DFT results

LiZnN (lithium zinc nitride) (space group F-43m), (110)-oriented surface, 6.9 Å slab by HSE06@PBE → E_vac − E_CBM 2.29 eV
TlIn3N4 (thallium indium nitride) (space group P3m1), Hg_In (site 2 of 3), substituted fraction x = 1/12 by PBE+D3 (remark: doubtful) → net magnetic moment of the simulation cell (spin only) 0.000 μB, largest atomic spin magnetic moment 0.000 μB
RuB2 (space group Pmmn), (100) surface, 7.1 Å film by PET-MAD-S 1.6 (machine-learned potential) → surface energy 2.90 J m⁻²
ordered GaTe0.5Se0.5 (space group R3m), ultrathin sheet, 3L by rev-vdW-DF2 (remark: doubtful) → valence band maximum below the vacuum level 4.66 eV
zincblende AlN, Ge_Al, substituted fraction x = 1/27 by PET-OMat-S (machine-learned potential) → ΔE_sub 2.54 eV
Hg2MgS2Se (space group I-4m2), (100) surface, 4.2 Å film by PBEsol → surface energy 0.28 J m⁻²
CoPtPd4Ni2 intermetallic (space group R3m) by WC → mean density of states in a window of roughly ±0.4 eV centred on EF 1.359 states/eV per atom, spin polarization near the Fermi level -47.19 %, largest atomic spin magnetic moment 1.963 μB
MgV2O6 (magnesium vanadium oxide) (space group C2/m), (110)-oriented surface, 13.0 Å slab by PBEsol → valence band maximum below the vacuum level 7.49 eV
CaLa5 intermetallic (space group C2/m) by PET-OMat-S (machine-learned potential) → wavenumber of the lowest-lying optical phonon at the Brillouin zone centre (negative if imaginary) 28.61 cm⁻¹
β-brass (CuZn), Hf_Zn, substituted fraction x = 1/16 by PET-OMAD-S (machine-learned potential) → ΔE_sub 0.64 eV
TlBiF4 (space group P21), neutral F vacancy (site 2 of 4), 24-atom cell by HSE06@PBE → calculated largest eigenvalue gap in the neighborhood of the Fermi level 2.113 eV, calculated HOMO-LUMO energy gap ΔEHL 1.780 eV, net magnetic moment of the simulation cell (spin only) 1 μB, largest atomic spin magnetic moment 0.298 μB
Bi2Te3 (bismuth telluride), V_Bi[0] in a sheet, 35 atoms/cell by HSE06 → net magnetic moment of the simulation cell (spin only) 1 μB, largest atomic spin magnetic moment 0.233 μB